Computed values

* H₂ adsorbed on the fluorinated m-ZrO₂(1̄11) surface with a surface F density of 18.0 nm⁻², coverage 0.75 per nm², intact: r2SCAN+rVV10 (remark: the surface is metastable, as it has a lower form) closest-contact distance between adsorbate H and surface Zr atoms not bonded to each other 3.10 angstrom, largest H-H bond length change upon adsorption 0.005 angstrom